DFT-r2SCAN gives TiTaMn4 in F-43m a formation energy per atom of -0.07 eV/atom.
r2SCAN+rVV10 predicts that Li2InBi in #225 has a formation energy per atom of -0.39 eV/atom.
DFT-r2SCAN gives CaHg2O3 in #5 a formation energy per atom of -1.41 eV/atom.
DFT-r2SCAN predicts that Y2PtAs2 in #194 has a formation energy per atom of -1.52 eV/atom.